m-ZrO2, N incorporated on the O sublattice (N_O), O sublattice position coordinated by 3 Zr atoms, mean separation 2.09 Å, total spin magnetization 0 μB (charge state +3), 1 μB (charge state +2), metastable state of the +2 defect
functional: HISS
remark: one charge is never the lowest (negative U); the spin is unsure; a lower electronic state was found; the carrier changes its orbital on the way; one vibration describes it poorly; the host also self-traps holes; such barriers missed their lab check, and real ones can be far lower
classical hole capture barrier at charge +2 from the configuration coordinate diagram: 0.02 eV